Crystal  Space group  System  Method  Remark  Result
F-modified MgO(100) (O → 2 F, 11.4 per nm²), initially bare  -  recoil ejection of Mg from the surface, single trajectory, Mg bonded to 5 F atoms of the slab and 0.45 Å lower than the highest atom, given 15.9 eV of kinetic energy along the outward normal, 1.41 nm² supercell, T = 0 K  r²SCAN molecular dynamics  -  outward z-displacement of Mg at time 44.31 fs 3.56 Å; outward z-displacement of Mg at time 53.59 fs 4.01 Å; outward z-displacement of Mg at time 66.15 fs 4.54 Å; outward z-displacement of Mg at time 80.01 fs 5.06 Å; outward z-displacement of Mg at time 92.56 fs 5.50 Å
CH3CHI adsorbed on Mo(110) precovered with 2.3 acac per nm²  -  1.75 nm² cell, acac: acetylacetonate  rev-vdW-DF2  this method missed its lab check on clean surfaces; an adsorbed state may be short-lived; the layer has a lower arrangement that the search missed  ΔE_form with CH4, HI and H2 gases as the energy reference 1.00 eV
wurtzite AlN(0001) thin-film capacitor with its top and bottom Pt(111) electrodes shorted together  -  8 cation planes thick, fcc Pt strained to fit the film, single domain, with 1/3 F added for each outermost cation at its top interface, polarized toward the top interface, planes counted from the interface that the polarization points away from  r²SCAN+rVV10  not checked against measurements; an electrode reconstructed  polar cation–anion off-centring along the film normal in cation layer 7 0.56 Å; polar cation–anion off-centring along the film normal in cation layer 8 0.39 Å
(101)-oriented alpha-cristobalite SiO2 with 4.9 Q3 Si-OH surface sites per nm²  -  band of the antisymmetric Si-O stretch of O bonded to two Si (one mode per cell) at the reacting site before the step O-SiMe3* + WF6 → O-WF5* + SiMe3F (earlier: SiMe3(NMe2) binds at O-H and loses NMe2 as HNMe2), cell area 1.6 nm²  PBEsol  -  mean length of the bonds involved in the stretch 1.637 Å
SiMe4 adsorbed on GaN(0001), with NH2 on three in four of the top Ga atoms and NH3 on the rest  -  adsorbed as the whole molecule, 0.95 per square nanometre  r²SCAN+rVV10  the slab has an unscreened polarization field  surface deformation energy 0.00 eV; molecular deformation energy on adsorption 0.01 eV; interaction energy of the strained adsorbate and surface in the distortion/interaction analysis -0.36 eV; change in nonlocal dispersion energy on adsorption -0.26 eV
antiparallel bilayer of CdI2-type ZnBr2 on GaSe midway between AbbA BaC and AbbA CbA stacking  -  stacking order: bottom → top, anions: uppercase, in-plane lattices: strained to match  optB86b-vdW  not checked against measurements; sensitive to the choice of valence shells  relative energy ΔE referenced to AbbA BaC stacking 11.96 meV per unit cell; van der Waals gap (distance between facing atomic planes) 3.359 Å
single Ge adatom on monolayer MoTe2  -  -  r²SCAN+rVV10  functionals disagree on its spin  minimum adatom–Te distance at the TS of the lowest-barrier hop 2.76 Å; height above the topmost atom of the clean surface at the saddle point of the lowest-barrier hop 2.15 Å; net atomic charge from Bader analysis at the saddle of the easiest hop 0.19 e; magnitude of the adatom's Hirshfeld spin moment at the transition state of the lowest-barrier hop 0.94 μB
Si-C bond cleavage of the SiF3-CF3 cluster by the HF2⁻ anion in aqueous solution (pristine or plasma-exposed low-k film model)  -  associative attack at 1 molar etchant, with 3 more water molecules included explicitly  ωB97M-V/SMD//B3LYP-D4  this method missed its lab check; no saddle was found, so a constrained structure stands in for it  electronic energy of the first saddle point (Si–F bond formation) measured from the separated reactants -20.9 kJ mol⁻¹
Si(100)-2×1 with the dangling bond of every dimer atom saturated by one I  -  etch step (*Si)2(*SiI)SiI + NH3(g) → (*Si)2(*SiI)Si(NH2) + HI(g) (NH3 replacing I), 1.18 nm² surface cell  r²SCAN+rVV10  includes the strain of a crowded layer  d(Si–N) of the new bond in the product 1.71 Å
near-interface N_O in an a-Al2O3/a-In3GaZn2O8 stack  -  layer: amorphous In3GaZn2O8, distance from interface 1: 0.1 Å, bonded atoms: 1 Al + 1 Ga + 1 In  HISS  one site in one model; a metastable level in HSE06; the glass itself may hold the carrier; includes a wider rearrangement of the stack; not converged with the cell's size; its depth differs with its charge; the same calculation in HSE06 missed its lab check  ε(+2/+1) − E_VBM, a-In3GaZn2O8 3.13 eV
SiO2 on the polar faces of GaN  -  Si atom (bonded to 3 O at 1.54 to 1.56 Å; 2.0 Å from the defect's centre; 4.3 Å into the amorphous SiO2 from the interface at the N face (000-1) of GaN) at an O vacancy (charge +2; 4.1 Å into the amorphous SiO2 from the interface at the N face (000-1) of GaN) in a stack  HSE06  one small model of the interface  silicon partial atomic charge (IAO scheme, ground state) 1.90 e
zinc blende GeSi  F-43m  interstitial tungsten, an ordered alloy, charge +1, spin 1/2, about C3v symmetry, nucleus: Ge with 4 Si at 2.40 to 2.52 Å and 1 W at 2.79 Å, 2.79 Å from the atom with the most spin, mean of 3 alike  HSE06  sensitive to the k-mesh  net unpaired spin inside the atomic Voronoi polyhedron 0.070 electrons; site-projected net spin of s character (PAW sphere) 0.002 electrons; p contribution to the site's PAW-sphere spin magnetisation 0.040 electrons; d-orbital spin population in the atom's PAW sphere -0.001 electrons